Simulation summary

Formula	Case	Functional	Remark	Δz between the facing atomic planes of layers 1 and 2 (bottom layer = 1) [angstrom]	Δz between the facing atomic planes of layers 2 and 3 (bottom layer = 1) [angstrom]	Δz between the facing atomic planes of layers 3 and 4 (bottom layer = 1) [angstrom]	Δz between the facing atomic planes of layers 4 and 5 (bottom layer = 1) [angstrom]
AbA BcB AbA BcB AbA polytype of 5-layer WS<sub>2</sub>	sites lettered from the bottom, anions in capitals	LDA	not checked against measurements	2.936	2.944	2.944	2.936
stack of 5 MoS<sub>2</sub> monolayers arranged as AbA BaB AcA BaB AbA	sites lettered from the bottom, anions in capitals	r²SCAN+rVV10	-	3.120	3.090	3.090	3.120
stack of 5 WSe<sub>2</sub> monolayers arranged as AbA BaB AcA BaB AbA	sites lettered from the bottom, anions in capitals	optB86b-vdW	not checked against measurements	3.188	3.199	3.199	3.188
5-layer stack of BN in Ab Bc Ca Ab Bc stacking	sites lettered from the bottom, anions in capitals	r²SCAN+rVV10	-	3.277	3.264	3.264	3.277